{"formula": "CeP5O14", "sg": "P1", "xc": "r2SCAN", "remark": "the magnetic order is undecided", "total magnetic moment per atom [μ_B/atom]": 0.05}
{"formula": "Cs2LiIr(CN)6", "sg": "Fm-3m", "xc": "HSE06", "calculated min. direct gap [eV]": 7.14}
{"formula": "Y2SbS3I3", "sg": "P21/m", "xc": "r²SCAN+D4", "cell volume per atom [Å³/atom]": 34.6}
{"formula": "LuPtIn", "sg": "P-62m", "xc": "r2SCAN", "shear modulus G [GPa]": 36, "E [GPa]": 98}
{"formula": "Na2SiN2", "sg": "Ibam", "xc": "PBEsol, on the structure from HSE06, of the electrons alone, at long wavelengths", "PBEsol refractive index": 1.924, "birefringence Δn calculated with PBEsol": 0.211}
{"formula": "BaWO4", "sg": "I-42m", "measured": "BaWO4 (I41/a): formation enthalpy = -1703 kJ/mol (298 K)", "xc": "HSE06", "formation energy per atom [eV/atom]": -2.62}
{"formula": "Li2CoMn3O8", "sg": "R3m", "xc": "r2SCAN", "calculated energy gap [eV]": 0.72}
{"formula": "VTcOsGe", "sg": "F-43m", "xc": "r2SCAN", "D_calc [g/cm^3]": 12.56, "cohesion energy [eV/atom]": 6.04, "electronic DOS g(EF) [per eV per atom]": 0.24}
{"formula": "AcBi2NiNpO9", "sg": "P21", "xc": "r²SCAN+U", "calculated energy gap [eV]": 0.35}
{"formula": "Li2CrN2", "sg": "Ibam", "xc": "r2SCAN", "D_calc [g/cm^3]": 3.04, "energy above the convex hull of competing phases [meV per atom]": 85, "cohesion energy [eV/atom]": 3.97}
{"formula": "Na2CdO2", "sg": "Pna21", "xc": "an optimally tuned hybrid (PBE-based, with a spin-orbit correction)", "calculated optimally tuned hybrid-functional separation between the lowest direct gap and the fundamental gap [eV]": 0.00}
{"formula": "Sr2NdBiO6", "sg": "P21/c", "xc": "r2SCAN", "remark": "4f levels left out", "calculated energy gap [eV]": 2.57}
{"formula": "Ba2FeTiO6", "sg": "Pmmm", "xc": "r²SCAN+U", "formation energy per atom [eV/atom]": -2.77}
{"formula": "La2NBr3", "sg": "Ibam", "xc": "HSE06", "calculated min. direct gap [eV]": 4.16}
{"formula": "Li2HgCr2O8", "sg": "C2/m", "xc": "r2SCAN", "D_calc [g/cm^3]": 4.64, "energy above the convex hull of competing phases [meV per atom]": 39, "cohesion energy [eV/atom]": 4.29}
{"formula": "RbCdIn2P3", "sg": "P42/mmc", "case": "element: Rb", "xc": "PBEsol, harmonic", "softest optical mode frequency at q = 0 in GGA-PBEsol (negative if unstable) [1/cm]": 16, "highest Γ-point phonon frequency without LO-TO splitting (PBEsol) [1/cm]": 368, "minimum phonon wavenumber over wave vectors that double the unit cell (DFT-PBEsol, negative when imaginary) [1/cm]": -8, "most negative phonon frequency (PBEsol, 0 if no imaginary modes) [1/cm]": -8, "maximum phonon frequency (PBEsol) [1/cm]": 368}
{"formula": "La3SbSe2", "sg": "P63/mmc", "xc": "PBEsol, harmonic", "softest optical mode frequency at q = 0 in GGA-PBEsol (negative if unstable) [1/cm]": 40, "highest Γ-point phonon frequency without LO-TO splitting (PBEsol) [1/cm]": 174, "minimum phonon wavenumber over wave vectors that double the unit cell (DFT-PBEsol, negative when imaginary) [1/cm]": 22, "most negative phonon frequency (PBEsol, 0 if no imaginary modes) [1/cm]": 0, "maximum phonon frequency (PBEsol) [1/cm]": 174, "centroid of the PBEsol phonon density of states [1/cm]": 119}
{"formula": "KCr2O4", "sg": "C2/m", "xc": "PBE", "D_calc [g/cm^3]": 3.68, "energy above the convex hull of competing phases [meV per atom]": 42, "cohesion energy [eV/atom]": 5.01, "electronic DOS g(EF) [per eV per atom]": 0.45}
{"formula": "Ti2MnPtSb2", "sg": "R3m", "xc": "r2SCAN", "cell volume per atom [Å³/atom]": 19.2}
{"formula": "Co3PtO6", "sg": "R3", "xc": "r2SCAN", "ferromagnetic stabilization energy relative to the lowest competing magnetic order [meV per magnetic atom]": 58}
{"formula": "BaAlGeBi", "sg": "I4/mmm", "xc": "PBE", "cell volume per atom [Å³/atom]": 29.7}
{"formula": "Na2LiNi3O6", "sg": "P-1", "xc": "r²SCAN+U", "formation energy per atom [eV/atom]": -1.39}
{"formula": "LiMn5Au3", "sg": "C2", "xc": "r2SCAN", "formation energy per atom [eV/atom]": -0.34}
{"formula": "CsZn2F5", "sg": "I41md", "xc": "PBE", "calculated min. direct gap [eV]": 3.35}